DFT results

According to DD-RSH-CAM, Zn replacing In in bixbyite indium sesquioxide (on the 24d site with 6 O neighbours at a mean 2.19 Å) (remark: this charge state isn't settled) has a distance from the Zn atom to its nearest neighbour, O (charge +3) of 1.96 Å and a displacement of the Zn atom from the lattice site (charge +3) of 0.49 Å.

According to DD-RSH-CAM, interstitial Zn in LiNbO3-type lithium metatantalate (remark: the guest may have taken a host atom's site) has a distance from the Zn atom to its nearest neighbour, O (charge +2) of 2.00 Å and a distance from the Zn atom to its nearest neighbour, O (charge +1) of 2.01 Å.

At the r²SCAN level, Zn on Zr's site in HfZrO4 in P-1 (an ordered alloy) shows a distance from the Zn atom to its nearest neighbour, O (charge 0) of 2.00 Å, a displacement of the Zn atom from the lattice site (charge 0) of 0.30 Å, a distance from the Zn atom to its nearest neighbour, O (charge -1) of 2.00 Å and a displacement of the Zn atom from the lattice site (charge -1) of 0.22 Å.

According to r²SCAN, Zn replacing Ti in cubic perovskite strontium titanium oxide has a distance from the Zn atom to its nearest neighbour, O (charge -1) of 1.96 Å, a displacement of the Zn atom from the lattice site (charge -1) of 0.00 Å, a distance from the Zn atom to its nearest neighbour, O (charge -2) of 2.04 Å and a displacement of the Zn atom from the lattice site (charge -2) of 0.01 Å.

According to r²SCAN, interstitial Zn in cubic scandium(III) oxide in #206 has a distance from the Zn atom to its nearest neighbour, O (charge +2) of 2.08 Å, a distance from the Zn atom to its nearest neighbour, O (charge 0) of 2.03 Å and a distance from the Zn atom to its nearest neighbour, O (charge -2) of 1.93 Å.

At the DD-RSH-CAM level, Zn replacing Y in C-type yttrium(III) oxide (on the 24d site with 6 O neighbours at a mean 2.28 Å) shows a distance from the Zn atom to its nearest neighbour, O (charge +2) of 2.00 Å, a displacement of the Zn atom from the lattice site (charge +2) of 0.63 Å, a distance from the Zn atom to its nearest neighbour, O (charge +1) of 1.97 Å, a displacement of the Zn atom from the lattice site (charge +1) of 0.58 Å, a distance from the Zn atom to its nearest neighbour, O (charge 0) of 2.01 Å and a displacement of the Zn atom from the lattice site (charge 0) of 0.24 Å.